Computed values

EuCuGa<sub>3</sub>(100) surface (#107), 4.2-Å-thick slab; HISS (remark: not the ground state); work function 4.11 eV
MgRh<sub>2</sub>Zn<sub>2</sub>(100) surface (#127), 13.8-Å-thick slab; HSE06; density of states within about 0.2 eV of the Fermi level 0.281 states/eV per atom
LaIrO5 (C2/c); HSE06; density of states within about 0.4 eV of the Fermi level 0.017 states/eV per atom; largest spin moment on one atom 0.763 μB
Pd<sub>5</sub>Se(010) surface (#12), 8.7-Å-thick slab; r2SCAN; work function 4.96 eV
Ag<sub>2</sub>CrO<sub>2</sub> (#164), neutral O monovacancy, 35-atom cell, chemical potentials of the pure elements; r2SCAN; formation energy 4.30 eV
V<sub>4</sub>Mo(0001) surface (#166), 17.4-Å-thick slab; HSE12s; density of states within about 0.2 eV of the Fermi level 1.151 states/eV per atom
Hf<sub>2</sub>VSe<sub>6</sub> (#148); HSE12s; calculated band gap 0.00 eV
TiSn<sub>3</sub>S<sub>8</sub> (#156), neutral S antisite on the Sn site (site 3 of 3), 48-atom cell, chemical potentials of the pure elements; PET-OMat-S+D3(BJ) (machine-learned potential); formation energy 2.72 eV
ordered In<sub>0.25</sub>Al<sub>0.25</sub>Ga<sub>0.5</sub>P<sub>0.5</sub>Sb<sub>0.5</sub> (#1); HSE06; hole mass (harmonic mean over directions) 0.202 m_e
KBaSb(11-20) surface (#194), 11.9-Å-thick slab; WC (remark: doubtful: it includes the strain energy of another functional's geometry); surface energy 0.43 J/m²
ordered In<sub>0.5</sub>Ga<sub>0.5</sub>S(010) surface (#11), 11.0-Å-thick slab; HSE06; calculated smallest direct gap 2.211 eV
CdIn<sub>2</sub>GeO<sub>6</sub> (#146), neutral In antisite on the Ge site, 40-atom cell, chemical potentials of the pure elements; PBEsol; formation energy 2.47 eV